Computed values

Q: What does DFT-PBEsol give for t-ZrO₂:Sr (P42/nmc) with 3.12% Sr on the cation sublattice and 1.56% charge-compensating V_O on the O sublattice (clamped to the polar phase's (111) plane at +1% biaxial strain, in its own lowest orientation, one quasi-random Zr31SrO63 cell) (remark: not checked against measurements; the tetragonal cell has distorted in this method)?
A: The min(apc, bpc, cpc) is 5.105 Å, the middle pseudocubic lattice parameter is 5.110 Å and the maximum pseudocubic lattice parameter is 5.209 Å.

Task: estimate the DFT-PBEsol result for vacancy-compensated Cd-doped HfO₂ in the antipolar Pbca structure, 6.25% Cd on cation sites, 3.12% V_O on O sites (stress-free, one quasi-random Hf30Cd2O62 cell) (remark: not checked against measurements).
Answer: min(apc, bpc, cpc) 4.986 Å, middle pseudocubic lattice parameter 5.082 Å and maximum pseudocubic lattice parameter 5.229 Å

Q: What does DFT (LDA) give for La,Ti-codoped m-ZrO₂ (P21/c), 6.25% La and 3.12% Ti per cation site, compensating V_O on 1.56% of O sites (stress-free, one quasi-random Zr29La2TiO63 cell) (remark: not checked against measurements)?
A: The min(apc, bpc, cpc) is 5.132 Å, the middle pseudocubic lattice parameter is 5.198 Å and the maximum pseudocubic lattice parameter is 5.248 Å.

Q: What does DFT-PBEsol give for t-ZrO₂:Ba (P42/nmc) with 3.12% Ba on the cation sublattice and 1.56% charge-compensating V_O on the O sublattice (clamped to the polar phase's (001) plane at 0% biaxial strain, in its own lowest orientation, one quasi-random Zr31BaO63 cell) (remark: not checked against measurements; the tetragonal cell has distorted in this method)?
A: The min(apc, bpc, cpc) is 5.052 Å, the middle pseudocubic lattice parameter is 5.112 Å and the maximum pseudocubic lattice parameter is 5.276 Å.

Q: What does r2SCAN+rVV10 give for polar Pca2₁ HfO₂ containing Al on 6.25% of cation sites together with compensating O-site vacancies on 1.56% of O sites (clamped to the polar phase's (001) plane at -1% biaxial strain, in its own lowest orientation, one quasi-random Hf30Al2O63 cell) (remark: not checked against measurements)?
A: The min(apc, bpc, cpc) is 4.948 Å, the middle pseudocubic lattice parameter is 5.062 Å and the maximum pseudocubic lattice parameter is 5.171 Å.

Task: estimate the r2SCAN+rVV10 result for P42/nmc tetragonal ZrO₂ containing 6.25% silicon on the metal sites (stress-free, one quasi-random Zr30Si2O64 cell) (remark: not checked against measurements).
Answer: min(apc, bpc, cpc) 5.062 Å, middle pseudocubic lattice parameter 5.070 Å and maximum pseudocubic lattice parameter 5.207 Å

Q: What does DFT-PBEsol give for aluminum and fluorine co-doped monoclinic HfO₂ (P21/c) with cation-site and anion-site dopant fractions of 3.12% and 1.56% respectively (stress-free, one quasi-random Hf31AlO63F cell) (remark: not checked against measurements)?
A: The min(apc, bpc, cpc) is 5.092 Å, the middle pseudocubic lattice parameter is 5.158 Å and the maximum pseudocubic lattice parameter is 5.279 Å.

Q: What does r2SCAN+rVV10 give for non-polar orthorhombic Hf₀.₅Zr₀.₅O₂ (space group Pbcn) doped with 6.25 cat.% Sn (stress-free, one quasi-random Hf15Zr15Sn2O64 cell) (remark: not checked against measurements)?
A: The min(apc, bpc, cpc) is 4.945 Å, the middle pseudocubic lattice parameter is 5.202 Å and the maximum pseudocubic lattice parameter is 5.686 Å.

Task: estimate the DFT (LDA) result for tetragonal (P42/nmc) Hf₀.₅Zr₀.₅O₂ co-doped with 6.25 at.% Al and 3.12 at.% W (cation basis) (stress-free, one quasi-random Zr15Hf14Al2WO64 cell) (remark: not checked against measurements; the tetragonal cell is distorted, and is tetragonal only on average).
Answer: min(apc, bpc, cpc) 5.005 Å, middle pseudocubic lattice parameter 5.010 Å and maximum pseudocubic lattice parameter 5.149 Å

Task: estimate the DFT-HSE06 result for tetragonal P42/nmc HfO₂ co-doped with Nb on 12.5% of cation sites and N on 6.25% of anion sites (stress-free, one quasi-random Hf28Nb4O60N4 cell) (remark: not checked against measurements; the tetragonal cell is distorted, and is tetragonal only on average).
Answer: min(apc, bpc, cpc) 5.055 Å, middle pseudocubic lattice parameter 5.065 Å and maximum pseudocubic lattice parameter 5.224 Å

Task: estimate the DFT (LDA) result for monoclinic (P21/c) Hf0.5Zr0.5O2 with Sm on 18.8% of the cation sites and compensating vacancies on 4.69% of the O sites (stress-free, one quasi-random Hf13Zr13Sm6O61 cell) (remark: not checked against measurements).
Answer: min(apc, bpc, cpc) 5.165 Å, middle pseudocubic lattice parameter 5.188 Å and maximum pseudocubic lattice parameter 5.290 Å

Task: estimate the DFT-PBEsol result for gadolinium-doped Hf₀.₅Zr₀.₅O₂, monoclinic P21/c polymorph, 6.25% cation-site substitution, 1.56% of O sites vacant as compensation (clamped to the polar phase's (001) plane at +2% biaxial strain, in its own lowest orientation, one quasi-random Hf15Zr15Gd2O63 cell) (remark: not checked against measurements).
Answer: min(apc, bpc, cpc) 5.154 Å, middle pseudocubic lattice parameter 5.165 Å and maximum pseudocubic lattice parameter 5.364 Å